DFT-r2SCAN gives Ba2RhPdSn4 intermetallic (Amm2) (+3% (100) biaxial strain) (remark: doubtful: the k-mesh, or the interpolation on it, may be too coarse) a density of states within about 0.2 eV of the Fermi level of 0.462 states/eV per atom.
SOGGA predicts that RuIr3Co4 (C2/m) (spins 120° spiral) has a largest spin moment on one atom of 0.619 μB.